Calculated properties

Within PBE, a sheet of HfTe$_2$ (hafnium ditelluride) (remark: doubtful: differences from other cells or methods may come from unequal k-meshes, smearings or other settings) is found to have an average in-plane Young's modulus of the sheet of 43.49 N/m.
A sheet of In$_3$Ga$_3$S$_3$Te$_2$Se was studied in PET-OMAD-S (machine-learned potential), where its average in-plane Young's modulus of the sheet equals 54.23 N/m.
A sheet of B$_4$PN$_3$ was studied in PBE, where its average in-plane Young's modulus of the sheet equals 209.6 N/m.
Within r2SCAN, a sheet of lead tin sulfide PbSnS$_2$ is found to have an average in-plane Young's modulus of the sheet of 49.85 N/m.
Within GFN1-xTB (tight binding), a sheet of B$_4$P$_3$N is found to have an average in-plane Young's modulus of the sheet of 143.1 N/m.
Within r2SCAN, a sheet of indium gallium aluminum telluride InGa$_2$Al$_3$Te$_6$ is found to have an average in-plane Young's modulus of the sheet of 59.27 N/m.
A sheet of Hf2ZrSe4S2 was studied in SevenNet-l3i5 (machine-learned potential), where its average in-plane Young's modulus of the sheet equals 54.57 N/m.
Within PET-OMat-S (machine-learned potential), a sheet of AlGaSeS is found to have an average in-plane Young's modulus of the sheet of 67.09 N/m.
A sheet of B$_6$P$_5$N was studied in PBEsol, where its average in-plane Young's modulus of the sheet equals 146.9 N/m.
Within SevenNet-0 (machine-learned potential), a sheet of InTe (indium monotelluride) is found to have an average in-plane Young's modulus of the sheet of 27.78 N/m.
Within PBE, a sheet of Hf2TeSe3 (remark: doubtful: differences from other cells or methods may come from unequal k-meshes, smearings or other settings) is found to have an average in-plane Young's modulus of the sheet of 57.23 N/m.
A sheet of B$_2$PN was studied in r2SCAN, where its average in-plane Young's modulus of the sheet equals 184.9 N/m.